{"formula": "CaAuSi", "sg": "Pnma", "xc": "DFT-r2SCAN", "interband ε_2 averaged over 800–2500 nm": 18}
{"formula": "SrMg₄Rh₂", "sg": "P4₂/mnm", "xc": "DFT-r2SCAN", "interband ε_2 averaged over 800–2500 nm": 32}